Calculated properties

compound & symmetry & system & expt. & method & result \\
\hline
Cd$_4$SSe$_2$Te & Pma2 & neutral Te$_{\mathrm{Se}}$ defect (site 2 of 2), 32-atom supercell, elemental reference states & - & DFT-r2SCAN & formation energy 0.5 eV \\
Pt2NiCu2Al7 & Cm & Au substituting for Cu (next to 8 Al), 25% Au & - & DFT (LDA) & density of states within about 0.4 eV of the Fermi level 0.413 states/eV per atom \\
K2NiF4-type dicalcium silicate & I4/mmm & Ta$_{\mathrm{Ca}}$ defect, 1/10 substitution & - & DFT-PBEsol & net spin moment of the cell 3 μB \\
BaZrNb$_2$O$_8$ & P$\bar{3}$m1 & - & - & DFT-r2SCAN & calculated smallest direct gap 4.639 eV \\
HfAuIn & Cmcm & - & - & DFT-r2SCAN & lattice constant a 3.428 Å; lattice constant b 22.11 Å; lattice constant c 3.410 Å \\
CrMnSe$_4$ & P2/m & sheet, 2-layer stack & - & HISS & work function 6.3 eV \\
Ti$_3$Pt$_2$Ga & P4/mmm & - & - & r2SCAN+rVV10+SOC & density of states within about 0.4 eV of the Fermi level 0.893 states/eV per atom \\
hafnium(IV) nitride (Hf$_3$N$_4$) & R$\bar{3}$m & (11$\bar{2}$0) slab, film thickness 6.8 Å & bulk Hf3N4 (cubic (c-Hf3N4), I-43d): band gap = 1.8 eV & HSE12 & calculated band gap 2.5 eV \\
ZnGa$_2$PoTe$_3$ & Cm & - & - & DFT (LDA) & calculated band gap 0.3 eV \\
PbCdSnTe$_3$(010) & Imm2 & film thickness 9.4 Å & - & DFT-r2SCAN & surface energy 0.2 J/m2 \\
Ru$_5$RhPt$_2$(11$\bar{2}$0) & P3m1 & film thickness 4.1 Å & - & DFT-HSE06 & calculated band gap 0.0 eV \\
InAlCl6 & C2 & sheet, 2 layers & - & rVV10 & ionization potential 8.0 eV \\